PBEsol predicts that orthorhombic Nb$_{4}$Co (space group No. 72) has an average volume per atom of 16.4 Å³ per atom. PBEsol predicts that tetragonal TaCoSi (space group No. 129) has an average volume per atom of 15.0 Å³ per atom. HSE06 gives orthorhombic NaAuSe (space group No. 63) a calculated E$_{g}$ of 2.72 eV. r²SCAN+SOC gives Ag5Al (space group Cmmm) (remark: doubtful: it includes the strain energy of another functional's geometry) an enthalpy of formation of -0.02 eV atom⁻¹. r2SCAN gives orthorhombic K$_{4}$Li$_{2}$AlGaP$_{4}$ (space group No. 23) (at 4 GPa) an electron effective mass m* of 0.75 m₀. r2SCAN gives tetragonal Pb$_{3}$SnSe$_{2}$Te$_{2}$ (space group No. 123) a lattice parameter along the a axis of 4.471 angstrom, a lattice parameter c of 12.69 angstrom, a crystal density of 7.553 g/cm³ and a mean nearest-neighbour distance of 3.144 angstrom. vdW-DF3-opt2 gives C12H10Cl2ZnN2O4 (space group P-1) an electron effective mass m* of 2.39 m₀. r2SCAN gives tetragonal Zr$_{3}$V$_{2}$C$_{3}$N$_{2}$ (space group No. 139) a crystal density of 6.494 g/cm³, a mean nearest-neighbour distance of 2.117 angstrom, a lattice parameter along the a axis of 3.164 angstrom, a lattice parameter c of 22.45 angstrom and an average nearest-neighbor distance at the 6-coordinate Zr site of 2.268 angstrom. HSE06 gives La3POS2 (space group C2/m) a calculated E$_{g}$ of 1.63 eV. vdW-DF-C09 predicts that Mn2N (space group P63/mmc) has an electronic DOS in a window of about ±0.2 eV centered on the Fermi energy of 0.867 states/eV per atom. HSE06 gives Ca2Nb2O7 (space group P21) a calculated E$_{g}$^dir of 4.603 eV. r2SCAN predicts that orthorhombic Zr$_{3}$NiO (space group No. 63) has an average volume per atom of 16.0 Å³ per atom.